1. Σ3 (111)[1-10] symmetric tilt grain boundary in bcc W, pulled along its normal at 0 K with the lateral lattice held, 30-site bicrystal 4.5 Å across at its narrowest with boundaries 14 Å apart, 520 eV cutoff, strain counted from the clean bicrystal's length, tension positive: r2SCAN normal stress under 0% tensile strain -0.4 GPa, normal stress under 3% tensile strain 10.8 GPa, normal stress under 6% tensile strain 20.7 GPa, normal stress under 9% tensile strain 28.7 GPa, normal stress under 12% tensile strain 34.4 GPa, normal stress under 15% tensile strain 38.8 GPa
2. interstitial H at the Σ5 (310)[001] symmetric tilt grain boundary in bcc Mo, one H atom per 0.31 nm² of boundary, pulled along its normal at 0 K with the lateral lattice held, 52-site bicrystal 5.2 Å across at its narrowest with boundaries 13 Å apart, strain counted from the clean bicrystal's length, tension positive: r2SCAN (remark: not fully relaxed) normal stress under 10.5% tensile strain 16.6 GPa, normal stress under 12% tensile strain 17.7 GPa
3. substitutionally Bi-doped Σ5 (310)[001] symmetric tilt GB in fcc Cu, one Bi atom per 0.20 nm² of boundary, pulled along its normal at 0 K with the lateral lattice held, 40-site bicrystal 3.6 Å across at its narrowest with boundaries 12 Å apart, strain counted from the clean bicrystal's length, tension positive: PBEsol (remark: not fully relaxed) normal stress under 21% tensile strain 9.5 GPa